DFT results

the product complex of the gas-phase silylation Pt(MeCp)(CH3)3 + SiH4 → Pt(SiH3)(CH3)3 + MeCpH, singlet; MeCpH: 1-methylcyclopentadiene by PBE0-D3(BJ)//ωB97X-D3(BJ) (remark: not checked against measurements) -> enthalpy minus the summed enthalpies of the isolated reactants, all at 298 K -26.1 kJ mol⁻¹
HfZrO4 (space group Cmmm), S on O's site, on the 4j site with 2 Hf + 1 Zr neighbours at a mean 2.10 Å by r2SCAN with HSE06 band edges (remark: the host's gap may be too narrow) -> ε(4+/0) − E_v 1.87 eV, E_c − ε(4+/0) 3.43 eV
hydrogen interstitial (H_i) in amorphous In-Ga oxide with In:Ga = 1:5, 180-atom sample no. 3 by HISS (remark: a learned potential made the glass; the activation energy is too high, to judge by measurements; the highest saddle's energy is only estimated) -> activation energy for long-range migration out of the deepest trap site, charge +1 1.85 eV
amorphous In-Ga-Zn oxide (In:Ga:Zn = 2:1:1), O atom (bonded to 3 In at 2.07 to 2.20 Å), defect-free, quenched sample 5 by LAK on r2SCAN geometries (remark: such values missed their lab check; a learned potential made the glass) -> ¹⁷O NMR quadrupolar coupling parameter C_Q 3.69 MHz
amorphous Si3N4 surface with 4.3 NH2 nm⁻² and 4.3 NH nm⁻², reaction C2H2N3* + H2 → triazole + H* at a full inhibitor layer of 1,2,4-triazole (bound by triazole + NH2* → C2H2N3* + NH3; 3.4 per nm²), 1.16 nm² cell, gas at 10 Pa by transition-state theory on r2SCAN+rVV10 (remark: this method missed its lab check on layers' densities and losses; its edge-sharing tetrahedra may be unusually reactive; one patch of a glass that a learned potential made; the slab has a lower form) -> Arrhenius activation energy of the reaction from the adsorbed state at 250 °C 3.04 eV, log10 of the forward prefactor in s⁻¹ at 250 °C, with the adsorbed state as the initial state 13.0, log10(k/s⁻¹) from the adsorbed state at 250 °C -16.2, log10 of the reaction probability per surface collision at 250 °C -29.7
bare Ru(0001) surface, reaction RuCpEt(CO)2 → Ru(C5H5)Et(CO)* + CO* (RuCpEt(CO)2 = dicarbonyl(cyclopentadienyl)(ethyl)ruthenium) at a full inhibitor layer of bis(dimethylamino)dimethylsilane (bound by SiMe2(NMe2)2 → SiC6H17N2* + ½ H2; 1.9 per nm²), less one molecule per cell,, 1.57 nm² cell by optB88-vdW//r2SCAN+rVV10 (remark: not checked against measurements) -> reaction energy to the adsorbed products, relative to the separated reactants -2.74 eV
wurtzite AlN co-doped with Li (8.33% of cation sites) and V (8.33% of cation sites), stress-free, one quasi-random Al40Li4V4N48 cell by hybrid DFT (HSE06) (remark: the same calculation in r2SCAN+rVV10 missed its lab check; only r2SCAN+rVV10 found the lowest electronic state) -> k_t^2 3.8 %
the aqueous cleavage of the Si-N bond of SiH2(NH2)-NHSiH3 (a cluster model of hydrogen-rich nitride or polysilazane) by acid hydrolysis with H3O⁺, 3 further explicit waters, etchant at 1 mol/L, associative path by r2SCAN-D4/SMD//B3LYP-D4 (remark: this method missed its lab check; no saddle was found, so a constrained structure stands in for it) -> ΔG‡(TS1) vs. separated reactants (Si–O formation, 25 °C) 3.9 kJ mol⁻¹, Gibbs free energy change at 25 °C on going from the separated reactants to transition state 4 (breaking of the Si-N bond) -24.9 kJ mol⁻¹